First-principles data

- lead diiodide [Pbcn, #60]: r2SCAN+rVV10 theoretical Eg 2.37 eV [observed: PbI2 (hexagonal, P-3m1): band gap = 2.32 eV (298 K)]
- Ba2HgAs2 [Ibam, #72]: r2SCAN+rVV10 theoretical Eg 0.54 eV
- Nb4WRe2Ru [I4/mmm, #139]: r²SCAN theoretical Eg 0.00 eV
- Sr7Ag2Al12O24 [R3m]: HSE theoretical Eg 2.67 eV